First-principles data

gaseous SiCl2(thf), name: dichloro(tetrahydrofuran)silicon; binary-encounter-Bethe (BEB) theory on G0W0 levels//ωB97X-D3(BJ) (remark: not checked against measurements); k_iz (Maxwellian, T_e = 2 eV) 7.5e-16 m³/s; k_iz (Maxwellian, T_e = 3 eV) 5.5e-15 m³/s; k_iz (Maxwellian, T_e = 5 eV) 3.3e-14 m³/s; k_iz (Maxwellian, T_e = 10 eV) 1.7e-13 m³/s
gaseous Sb(SH)3, name: tris(sulfanyl)antimony; binary-encounter-Bethe (BEB) theory on G0W0 levels//ωB97X-D3(BJ) (remark: not checked against measurements); k_iz (Maxwellian, T_e = 2 eV) 8.4e-16 m³/s; k_iz (Maxwellian, T_e = 3 eV) 6e-15 m³/s; k_iz (Maxwellian, T_e = 5 eV) 3.4e-14 m³/s; k_iz (Maxwellian, T_e = 10 eV) 1.5e-13 m³/s